First-principles data

α-cristobalite SiO2(101) surface with 4.9 single silanol groups/nm², reaction O-H* + SiH3(NEt2) → O-SiH3* + HNEt2 (first ligand exchange), 1.63 nm² cell; rev-vdW-DF2//r²SCAN+rVV10 (remark: r2SCAN+rVV10 missed its lab check on barriers); transition-state energy above the adsorbed reactants: 0.24 eV; E_TS relative to the separated reactants: -0.57 eV; activation barrier for the reverse reaction, starting from the adsorbed products: 0.71 eV; overall barrier E_b (biggest climb from any state to a downstream state, up to and including desorption): 0.70 eV
slab of Si(110) whose top-layer atoms are each capped with one H, etch step (*Si)(*SiH)2Si• + CF4(g) → (*Si)(*SiH)2SiF + CF3(g) (the dangling bond taking F from CF4), 1.25 nm² cell; HSE06-D3(BJ)//r²SCAN+rVV10 with a ωB97M-V cluster correction (remark: r2SCAN+rVV10 missed its lab check on barriers; semilocal DFT tends to lower or remove radicals' barriers); intrinsic activation barrier (referenced to the adsorbed reactants): 1.65 eV; barrier height relative to the separated reactants: 1.53 eV; E_a,rev (from adsorbed products): 1.87 eV; max(E_later − E_earlier) over all pairs of states on the reaction pathway, desorption included: 1.65 eV
Ge(111) whose top-layer Ge atoms each carry one Br, etch step (*Ge)3GeBr + HCl(g) → (*Ge)2GeBrCl + *GeH (HCl breaking the Ge-Ge back bond), 1.25 nm² cell; RPBE//r²SCAN+rVV10 (remark: r2SCAN+rVV10 missed its lab check on barriers); ΔE‡ relative to the adsorbed state: 3.90 eV; TS energy relative to separated reactants: 3.94 eV; activation energy of the reverse reaction: 1.35 eV; overall activation barrier (maximum energy increase from any state to a subsequent one): 3.94 eV
a-SiOₓ (x = 1.75, Si40O70 model), reaction Si-Si + HBr → Si-Br + H-Si of one molecule with one Si-Si bond, at the bond with the lowest transition state found; PBE0-D3(BJ) on r²SCAN+rVV10 geometries (remark: barely checked against measurements; the glass is a bond-switching model; probably about 0.2 eV too low, to judge by coupled cluster on molecules); E_a (from the molecule's lowest state next to the bond): 1.34 eV
bare monoclinic HfO2(-111), reaction Ta(NMe2)5 → Ta(NMe2)4* + NMe2* (dissociative adsorption), 1.31 nm² cell; HSE06-D3(BJ)//r²SCAN+rVV10 (remark: r2SCAN+rVV10 missed its lab check on barriers; a higher saddle may lie on the way; a lower path may exist); transition-state energy relative to the adsorbed state: 1.47 eV; transition state energy with respect to the isolated reactants: -1.04 eV; activation energy of the reverse reaction: 1.42 eV; effective energy barrier (largest climb from any state to any later state on the path): 1.47 eV
β-Si3N4(0001) terminated with 6.0 NH2/nm² and 6.0 NH/nm², etch step (*N)2SiF2 + HF(g) + HF(g) → (*N)SiF3 + *NH + HF(g) (HF breaking the Si-N back bond, with a second HF as the proton's relay; once the site has reacted with 1 HF; the site also has a dative bond to *NH2), 1.50 nm² cell; r²SCAN+rVV10 (remark: this method missed its lab check on barriers; a barrierless path may exist; a higher saddle may lie on the way; a lower path may exist; the saddle covers only a later part of the step); ΔE‡ relative to the adsorbed state: 1.17 eV; TS energy relative to separated reactants: -0.54 eV
clean (110) surface of GaSb, reaction NH3(g) → NH2* + H* (dissociative adsorption; NH2 goes to the Ga atom and H to the Sb atom) at two bonded surface atoms (bare Ga and bare Sb), 1.58 nm² cell; rev-vdW-DF2//r²SCAN+rVV10 (remark: r2SCAN+rVV10 missed its lab check on barriers); transition-state energy relative to the adsorbed state: 2.00 eV; transition state energy with respect to the isolated reactants: 0.97 eV; activation energy of the reverse reaction: 0.60 eV
amorphous La2O3 network, reaction La-O + H2 → La-H + H-O of one molecule with one La-O bond, at the bond with the lowest transition state found; r²SCAN on r²SCAN+rVV10 geometries (remark: barely checked against measurements; a learned potential made the glass; probably about 0.2 eV too low, to judge by coupled cluster on molecules; the search is unsure in glasses with a metal; not counting bonds whose product is barely a minimum; the attacked bond doesn't fully break); E_a (from the molecule's lowest state next to the bond): 0.10 eV
uncovered GaAs (110) crystal face, etch step *GaCl2 + Cl2(g) → *GaCl2-Cl + Cl (on 1 As), where Cl is shared with Ga (Cl2 splitting its Cl-Cl bond; once the site has reacted with 2 Cl2), 1.35 nm² cell; RPBE//r²SCAN+rVV10 (remark: not checked against measurements; a barrierless path may exist; a higher saddle may lie on the way; a lower path may exist; the molecule first splits at other atoms; the saddle covers only a later part of the step); ΔE‡ relative to the initial state of the path: 0.25 eV; barrier height relative to the separated reactants: -2.19 eV
fluorine-terminated bixbyite-type In2O3(111) with a F surface density of 3.4 nm⁻², ligand transfer F* + HCl → Cl* + HF, which hands Cl to a top In atom (originally bonded to 3 O and 3 F), 1.78 nm² cell; RPBE//r²SCAN+rVV10 (remark: r2SCAN+rVV10 missed its lab check on barriers; a barrierless path may exist; the reagent may bind far more strongly at the surface's O); ΔE‡ relative to the adsorbed state: 0.57 eV; largest cumulative energy rise from any state to a later one on the reaction and desorption pathway: 0.67 eV
clean (110) surface of InP, reaction As (adatom) + P (top layer) → As (top layer) + P (adatom) (an adatom's exchange into the top layer), 1.47 nm² cell; rev-vdW-DF2//r²SCAN+rVV10 (remark: not checked against measurements); E_act: 0.66 eV; activation energy of the reverse reaction: 0.53 eV
clean silicon (001) 2×1 surface under an equibiaxial in-plane strain of +3.0%, reaction Bi (second layer) + Si (top layer) → Bi (top layer) + Si (second layer) (direct exchange between the top two layers; the two bonded atoms swap places directly, with no adatom or vacancy to help), 2.51 nm² cell; r²SCAN+rVV10 (remark: not checked against measurements; a bare dimer is flat rather than buckled in some state; its electronic state is in doubt; on this stretched face a flat dimer may be lower); activation energy from an intermediate: 0.70 eV; activation energy of the reverse reaction: 1.83 eV